Computed values

* δ-Ni2Si(100) slab with one atom of its terminating Ni plane replaced by Sn, axes b < a < c: RPBE on rescaled rev-vdW-DF2 geometries (remark: the same calculation in rev-vdW-DF2 missed its lab check on pure metals) impurity segregation energy, E(this site) − E(same site type 4.4 Å deep) -3.46 eV
* GaN in P63mc, As on N's site at the inversion domain boundary of the type IDB* on (10-10), charge 0: PBEsol on r2SCAN geometries (remark: not checked against measurements) ΔE_seg (site adjacent to the fault plane, nearest position, negative = segregation favored) 0.155 eV, minimum segregation energy among sites near the fault, negative if attractive -0.023 eV
* SiC in P63mc, interstitial Na at the quadruple Shockley stacking fault (4,4) on (0001), 4H polytype, Zhdanov numbers counted towards the Si face, charge +1: r2SCAN (VASP) (remark: not checked against measurements; uncertain by about 0.01 eV from the potential step across the fault) energy of segregation from the guest's lower-energy side of the polar fault to its preferred site within or next to the fault (negative when bound) 0.125 eV
* Al in Fm-3m, Li on Al's site at the top of the slip by 1/6[11-2] on (111): DFT (r2SCAN) (remark: not checked against measurements) ΔE_seg (site adjacent to the fault plane, nearest position, negative = segregation favored) -0.029 eV, Δγ per 1% of sites (dilute random solution estimate) -1.4 mJ/m²
* S substituting for one Si atom at a depth of 2.6 Å in Si-terminated RhSi(011) (MnP structure), axes b < a < c: r2SCAN+rVV10 on rescaled rev-vdW-DF2 geometries (remark: the same calculation in rev-vdW-DF2 missed its lab check on pure metals; reference state: run without spin, though it may be magnetic) impurity segregation energy, E(this site) − E(same site type 4.2 Å deep) 0.42 eV
* Ru in P63/mmc, Cd on Ru's site at the I1 stacking fault on (0001): RPBE on r2SCAN geometries (remark: not checked against measurements; the reference site may not be converged) ΔE_seg (site adjacent to the fault plane, nearest position, negative = segregation favored) -0.509 eV
* RuAl in Pm-3m, Mg on Al's site at the top of the slip by [001] on (110): DFT (r2SCAN) (remark: not checked against measurements; this method probably overstates the magnetism; the straight path's top, though a path that relaxes sideways is lower) ΔE_seg (site adjacent to the fault plane, nearest position, negative = segregation favored) -0.148 eV, minimum segregation energy among sites near the fault, negative if attractive -0.189 eV
* Pt in Fm-3m, Te on Pt's site at the top of the slip by 1/6[11-2] on (111): PBEsol on r2SCAN geometries (remark: not checked against measurements) ΔE_seg (site adjacent to the fault plane, nearest position, negative = segregation favored) -0.313 eV